MnCd$_{2}$TlBr$_{8}$ (P$\bar{1}$) was studied in r2SCAN+U+rVV10, where its hole effective mass at 20° from the normal to the bc plane equals 1.4 mₑ, its m$_{h}$* at 11° from [011] equals 2.1 mₑ and its m$_{h}$* at 26° from [01$\bar{1}$] equals 4.4 mₑ. CrYGeO$_{5}$ (Pbam) was studied in r2SCAN+U, where its m$_{h}$* (∥ c) equals 8.3 mₑ, its hole mass along the b-axis equals 8.8 mₑ and its a-axis hole effective mass equals 17 mₑ. Within r2SCAN+rVV10, Li$_{3}$CmI$_{6}$ (C2) is found to have a hole effective mass at 9° from the normal to the bc plane of 1.1 mₑ, an effective mass of holes at 9° to the c-axis of 1.4 mₑ and a hole mass along the b-axis of 1.5 mₑ. Within r2SCAN+rVV10, GaInGeF$_{6}$ (P3m1) is found to have a m$_{h}$* (ab plane) of 5.3 mₑ and a m$_{h}$* (∥ c) of 9.6 mₑ. PtKCsH$_{2}$ (R3m) was studied in r2SCAN+rVV10, where its m$_{h}$* (ab plane) equals 33 mₑ. Ni2Mn3O8 (Pmn21) was studied in r2SCAN+U, where its hole mass along the b-axis equals 7.2 mₑ, its m$_{h}$* (∥ c) equals 10 mₑ and its a-axis hole effective mass equals 10 mₑ. Within r²SCAN, ZnAcIO$_{6}$ (P312) is found to have a m$_{h}$* (ab plane) of 7.0 mₑ and a m$_{h}$* (∥ c) of 3.8 mₑ. Ca4Fe3CrO10 (P21/c) was studied in r2SCAN+U, where its hole mass along the b-axis equals 2.4 mₑ and its a-axis hole effective mass equals 2.5 mₑ.